Simulation summary

formula & theory & remark & band offset CBM(top layer) − CBM(bottom layer) [eV] \\
\hline
PbBi2Te4 on BiClTe & r²SCAN+rVV10 with HSE06 band edges & - & -0.528 \\
ZrNBr on Bi2Te3 & r²SCAN+rVV10 with HSE06 band edges & - & 0.691 \\
BiTeBr/PtSe2 vdW heterojunction & r²SCAN+rVV10 with HSE06 band edges & - & -1.540 \\
Bi2Te3/SnS2 vdW heterojunction & r²SCAN+rVV10 with HSE06 band edges & - & -0.346 \\
MoSeTe/BiClTe vdW heterojunction & r²SCAN+rVV10 with HSE06 band edges & - & 1.115 \\
WSi2N4/BiTeCl vdW heterojunction & r²SCAN+rVV10 with HSE06 band edges & unreliable, as it has next to no gap & 2.912 \\
HfNBr/BiTeCl vdW heterojunction & r²SCAN+rVV10 with HSE06 band edges & - & 1.858 \\
MgAl2S4/Bi2Te2S vdW heterojunction & r²SCAN+rVV10 with HSE06 band edges & - & 2.070 \\
PtSe2/Bi2Te2Se vdW heterojunction & r²SCAN+rVV10 with HSE06 band edges & - & 1.035 \\
GeSe/PbI2 vdW heterojunction & r²SCAN+rVV10 with HSE06 band edges & - & 1.156 \\
GeBi2Te4/BiTeCl vdW heterojunction & r²SCAN+rVV10 with HSE06 band edges & unreliable, as it has next to no gap & 0.986 \\
PtSTe on PdS2 & r²SCAN+rVV10 with HSE06 band edges & this method missed its lab check & 0.163 \\
Bi2Te2S/PtO2 vdW heterojunction & r²SCAN+rVV10 with HSE06 band edges & - & -0.548 \\
PbI2/PtSe2 vdW heterojunction & r²SCAN+rVV10 with HSE06 band edges & - & -0.256 \\
BiClTe/phosphorene vdW heterojunction & r²SCAN+rVV10 with HSE06 band edges & - & -0.727 \\
Bi2Se3 on SnS & r²SCAN+rVV10 with HSE06 band edges & unreliable, as it has next to no gap & -2.289 \\